formula & symmetry & case & functional & remark & result \\
\hline
silicon-I & - & nearest-neighbor Cu_i–Zn_Si pair, charge 0, spin 1/2, about Cs symmetry, nucleus: Si with 4 Si at 2.36 to 2.37 Å, 3.82 Å from the atom with the most spin, mean of 2 alike & DD-PBE0 on HSE06 geometries & - & spin-up minus spin-down electron count in the atom's Voronoi cell 0.027 electrons \\
4H-silicon carbide & - & nearest-neighbor Vac_C–Al_Si pair, 4H polytype, charge -2, spin 1/2, on the hexagonal site of Si and the quasi-cubic site of C, about Cs symmetry, nucleus: Si with 4 C at 1.87 to 1.90 Å, 3.13 Å from the atom with the most spin, mean of 2 alike & HSE06 & - & spin-up minus spin-down electron count in the atom's Voronoi cell 0.014 electrons; l = 0 projected spin population in the atom's PAW sphere 0.001 electrons; local p-channel spin population (PAW-sphere projection) 0.005 electrons; Nd↑ − Nd↓ in the atom's PAW sphere 0.004 electrons \\
monoclinic HfO2 & P21/c & Cr on Hf's site, charge +1, spin 1/2, about C1 symmetry, nucleus: Cr with 6 O at 1.64 to 2.22 Å, part of the defect and with the most spin & PBEsol on HSE06 geometries & - & spin-up minus spin-down electron count in the atom's Voronoi cell 1.038 electrons \\
α-quartz SiO2 & P3221 & interstitial Fe, charge +2, spin 2, about C1 symmetry, nucleus: Fe with 5 O at 2.00 to 2.31 Å, part of the defect and with the most spin & HSE06 & - & spin-up minus spin-down electron count in the atom's Voronoi cell 3.742 electrons; l = 0 projected spin population in the atom's PAW sphere 0.026 electrons; local p-channel spin population (PAW-sphere projection) 0.016 electrons; Nd↑ − Nd↓ in the atom's PAW sphere 3.646 electrons \\
β-silicon nitride & - & point defect Sn_Si, charge -1, spin 1/2, about Cs symmetry, nucleus: Sn with 4 N at 2.03 to 2.11 Å, part of the defect and with the most spin & DD-PBE0 on HSE06 geometries & this charge is never the stable one & spin-up minus spin-down electron count in the atom's Voronoi cell 0.406 electrons \\
baddeleyite (zirconia) & - & nearest-neighbor Vac_Zr–Vac_O pair, charge -3, spin 1/2, on the O site with 3 Zr at a mean 2.09 Å, about C1 symmetry, nucleus: Zr with 7 O at 2.06 to 2.28 Å, 3.39 Å from the atom with the most spin & PBEsol on HSE06 geometries & - & spin-up minus spin-down electron count in the atom's Voronoi cell 0.016 electrons \\
rock-salt magnesium oxide & - & nearest-neighbor H_i–H_i pair, charge -1, spin 1/2, about D2h symmetry, nucleus: Mg with 2 H at 1.76 Å and 4 O at 2.03 to 2.14 Å, 1.76 Å from the atom with the most spin, mean of 2 alike & PBEsol on HSE06 geometries & this charge is never the stable one & spin-up minus spin-down electron count in the atom's Voronoi cell 0.009 electrons \\